Within r2SCAN+rVV10, a 6-atom W cluster on α-cristobalite SiO2(101) with 4.9 F per nm² (remark: this method missed its lab check; reactions weren't searched for, so a lower one may exist) is found to have an energy of the surface-bond-breaking configuration relative to the lowest-energy intact configuration of -2.51 eV.

Sn3/H-Si(111), with one H on every top Si atom was studied in r2SCAN+rVV10 (remark: this method missed its lab check; reactions weren't searched for, so a lower one may exist), where its energy of the surface-bond-breaking configuration relative to the lowest-energy intact configuration equals -1.02 eV.